Calculated properties

- 3C-carborundum (F$\bar{4}$3m), boron-oxygen pair (B$_{\mathrm{C}}$–O$_{\mathrm{C}}$), 3C polytype, charge +1, Cs symmetry, local vibrational mode: the only one, mainly a stretch of Si-B: RPBE at r2SCAN's lattice (remark: may lie within the host's longitudinal optical band) harmonic wavenumber 957 cm-1
- (0001)-oriented α-Al$_{2}$O$_{3}$ with a hydroxylated surface (15.3 bridging OH sites/nm²), band of the antisymmetric C-H stretch of CH3 bonded to N (the higher in wavenumber of 2 such; 2 modes per cell) at the reacting site before the step O-H* + O-SiMe2(NMe2)* → (O)2SiMe2* + HNMe2 (earlier: SiMe2(NMe2)2 binds at O-H and loses NMe2 as HNMe2), cell area 1.4 nm²: rev-vdW-DF2 (remark: such values missed their lab check in r2SCAN+rVV10) harmonic wavenumber (intensity-weighted mean) 3026 cm-1
- 2H-tungsten(IV) selenide (P6$_{3}$/mmc), nitrogen-phosphorus pair (N$_{\mathrm{Se}}$–P$_{\mathrm{Se}}$), 2H polytype, at the measured lattice, charge 0, C1 symmetry, local vibrational mode: the highest of 7: RPBE harmonic wavenumber 592 cm-1
- Si(100)-(2×1), with one H on each dimer atom, band of the N-C stretch of CH2 bonded to C and N (mixed with the N-C stretch of CH3 bonded to N; the higher in wavenumber of 2 such; 3 modes per cell) at the reacting site after the step Si-H* + Hf(NEtMe)4 → Si-Hf(NEtMe)3* + HNEtMe, 1.2 nm² cell: rev-vdW-DF2 (remark: the product may have lower forms) harmonic wavenumber (intensity-weighted mean) 1154 cm-1
- monoclinic zirconium(IV) oxide (P2$_{1}$/c), oxygen-oxygen pair (O$_{\mathrm{i}}$–O$_{\mathrm{i}}$), charge -2, C1 symmetry, local vibrational mode: the only one, mainly a stretch of O-O: RPBE at r2SCAN's lattice (remark: its lab check passed, but had no case like this) harmonic wavenumber 897 cm-1
- Ru(0001) + 1/4 ML O (hcp hollows, 2×2), band of the skeletal bend at C bonded to two C and three Ru (one mode per cell) at the reacting site after the step RuCp2 → C10H9Ru* + H* (RuCp2 dissociates at a C-H bond of a ring), cell area 1.0 nm²: r2SCAN+rVV10 (remark: such values missed their lab check in r2SCAN+rVV10; the product may have lower forms) harmonic wavenumber 559 cm-1
- OH-terminated amorphous SiO$_{2}$ (4.1 OH nm⁻²), band of the O-H stretch of hydrogen-bonded OH bonded to Si (the highest in wavenumber of 3 such; one mode per cell) at the reacting site before the step O-H* + (O)2Hf(NEtMe)2* → (O)3Hf(NEtMe)* + HNEtMe (earlier: Hf(NEtMe)4 binds at O-H and loses NEtMe as HNEtMe, then the grafted group loses NEtMe as HNEtMe to another O-H), cell area 1.5 nm²: GGA-PBEsol (remark: such values missed their lab check in r2SCAN+rVV10; one small patch, and a learned potential made the glass) harmonic wavenumber 3426 cm-1
- bare Ir(111), band of the antisymmetric deformation of CH3 bonded to Si (6 modes per cell) at the reacting site before the step Cl* + SiMe3* → SiMe3Cl (earlier: SiMe3Cl dissociates at its bond to Cl), 1.0 nm² cell: GGA-PBEsol (remark: such values missed their lab check in r2SCAN+rVV10) harmonic wavenumber (intensity-weighted mean) 1360 cm-1
- anatase (titanium(IV) oxide), aluminum-nitrogen pair (Al$_{\mathrm{Ti}}$–N$_{\mathrm{O}}$), charge +4, C1 symmetry, local vibrational mode: the 3rd highest of 4: RPBE at r2SCAN's lattice (remark: its lab check passed, but had no case like this; the structure may be metastable in r2SCAN; may lie within the host's longitudinal optical band) harmonic wavenumber 903 cm-1
- β-Si$_{3}$N$_{4}$(0001) with NH$_{2}$ and NH coverages of 6.0 and 6.0 nm⁻², band of the bend of NH bonded to two Si (the higher in wavenumber of 2 such; 3 modes per cell) at the reacting site after the step N-H* + SiHCl3 → N-SiHCl2* + HCl, cell area 1.5 nm²: rev-vdW-DF2 (remark: such values missed their lab check in r2SCAN+rVV10; the product may have lower forms) harmonic wavenumber (intensity-weighted mean) 1173 cm-1
- CuAu-I ordered In$_{0.5}$Ga$_{0.5}$As (P$\bar{4}$m2), vacancy-hydrogen pair (V$_{\mathrm{In}}$–H$_{\mathrm{i}}$), In and Ga in alternate (001) planes (the real alloy is mostly random), charge -2, Cs symmetry, local vibrational mode: the highest of 3, mainly a stretch of As-H: r²SCAN harmonic wavenumber 2154 cm-1, harmonic wavenumber (64-site cell, one k-point) 2187 cm-1, harmonic wavenumber (D in place of the defect's H) 1533 cm-1
- wurtzite aluminium nitride (P6$_{3}$mc), zirconium-hydrogen pair (Zr$_{\mathrm{Al}}$–H$_{\mathrm{i}}$), charge -1, Cs symmetry, local vibrational mode: the 2nd highest of 3: r²SCAN harmonic wavenumber 1530 cm-1, harmonic wavenumber (D in place of the defect's H) 1100 cm-1
- ZB indium monophosphide, magnesium-phosphorus pair (Mg$_{\mathrm{In}}$–P$_{\mathrm{In}}$), charge 0, C1 symmetry, local vibrational mode: the 12th highest of 12 found about its light atoms, in a phonon gap: r²SCAN (remark: its lab check passed, but had no case like this; further local modes may be missing) harmonic wavenumber 187 cm-1
- clean Mo(110), band of the twist of NH2 bonded to two Mo (mixed with the rock of NH2 bonded to two Mo; wag of NH2 bonded to two Mo; the lower in wavenumber of 2 such; one mode per cell) at the reacting site after the step N2H4 → NH2* + NH2* (N2H4 dissociates at its N-N bond), cell area 1.1 nm²: GGA-PBEsol (remark: such values missed their lab check in r2SCAN+rVV10; the product may have lower forms) harmonic wavenumber 609 cm-1
- diamond (carbon), sulfur-hydrogen pair (S$_{\mathrm{C}}$–H$_{\mathrm{i}}$), charge -1, Cs symmetry, local vibrational mode: the highest of 3, mainly a stretch of S-H: HSE06 at r2SCAN's lattice harmonic wavenumber 3128 cm-1
- α-gallium mononitride, sodium on the gallium site (Na$_{\mathrm{Ga}}$), charge +1, C3v symmetry, local vibrational mode: the highest of 3, 2-fold degenerate, in a phonon gap: HSE06 at r2SCAN's lattice (remark: its lab check passed, but had no case like this; the ground state's spin is unsure) harmonic wavenumber 471 cm-1